Compound; Symmetry; System; Theory; Remark; Result
Zr3Al3C5; P6_3/mmc, #194; -; r2SCAN; -; "minimum ħω_p over polarizations 0.53 eV; plasma frequency anisotropy ω_p,mid/ω_p,max along the principal axes 1; α_sol (flat surface) 59 %; visible light transmission (VLT) at 200 nm film thickness 1 %; plasmonic figure of merit −ε′/ε″ at 555 nm 0.00; optical reflectivity at a wavelength of 555 nm 26 %"
ZrOSe; P213; -; Boltzmann equation in r²SCAN; -; "relative coherence contribution to the lattice thermal conductivity at 300 K (BTE, r2SCAN) 1.58 %; lattice thermal conductivity anisotropy ratio κ_max/κ_min at 300 K (BTE, r2SCAN) 1.00; minimum principal component of κ_ph(300 K) from the BTE at the r²SCAN level 8.09 W/(m K); average phonon linewidth-to-frequency ratio at 300 K from the Boltzmann transport equation with r2SCAN 0.65 %; orientationally averaged κ_lat at 300 K from r2SCAN 8.1 W/(m K)"
Bi2NiO6; P4_2/mnm, #136; -; r²SCAN+U; without scattering by spins; "κ_L along a at 300 K (BTE, r2SCAN+U) 10.72 W/(m K); lattice thermal conductivity along the b axis at 300 K (BTE, r2SCAN+U) 10.72 W/(m K); r²SCAN+U Boltzmann transport lattice thermal conductivity κ_lat along [001] at 300 K 11.23 W/(m K); lattice thermal conductivity along the most conductive direction at 300 K (BTE, r2SCAN+U) 11.23 W/(m K); κ_l,avg (300 K, isotopically pure, BTE, r²SCAN+U) 10.93 W/(m K)"
KPb4S5; C2/m, #12; -; r²SCAN+rVV10; -; "plasma frequency along the a axis 1.41 eV; unscreened plasma frequency along b 2.28 eV; plasma frequency along the c axis 1.89 eV; largest plasma energy ħω_p along any direction 2.28 eV"
K2CuCl5; I4mm, #107; -; HSE06; -; calculated minimum direct energy gap 1.11 eV
W2N(0001) slab; P6_3/mmc, #194; -; r2SCAN; -; workfunction 5.73 eV
chalcopyrite CuBSe2; -; -; r²SCANh; -; "calculated minimum direct energy gap 2.30 eV; ρ_calc 5.72 g/cm^3; ΔE vs. competing phases 3 meV per atom"
LiSc3Ru2; P-3m1, #164; spin-orbit: if heavy; r2SCAN; -; "α²F-weighted log-average phonon energy from r2SCAN, including any correction for SOC 17.3 meV; electron–phonon coupling constant times mean square phonon energy (r2SCAN, including any spin–orbit correction) 135 meV²"
Al2O3; Pbcn, #60; -; r²SCAN+rVV10; -; "largest principal value of the r2SCAN BTE lattice thermal conductivity tensor at 300 K 25.01 W/(m K); Δκ_L/κ_L from natural to isotopically pure composition (r2SCAN+vdW, 300 K) 0.23 %"
Cs4Sb2O5; Cm; -; r²SCAN+rVV10; -; total magnetic moment per atom 0.00 μ_B/atom
In5P3S3; Pmm2, #25; -; HSE06 with spin-orbit coupling where it matters, at 300 K; -; conduction-band DOS effective mass from HSE06 0.16 m_0
Al4C2SeS(01-13) slab; P3m1, #156; -; r2SCAN; -; E_surf 0.88 J m-2
CuV2O6; P-1, #2; -; r²SCAN+U with independent particles and r²SCAN+U's gap, at long wavelengths; -; "zero-frequency birefringence at the independent-particle level 0.270; index of refraction n(λ → ∞) at the independent-particle level 2.39"
Sc2WO6; P321, #150; element: O; harmonic phonons in HSE06 (as a correction to r²SCAN's); -; HSE06 rms displacement of O along one axis at 0 K 0.0538 Å
Li3Ir2In3(11-20) slab; R3m, #160; -; r²SCAN+rVV10; -; workfunction 4.23 eV
CdSb2O6; P-31m; -; r2SCAN; -; bulk modulus B_0 129 GPa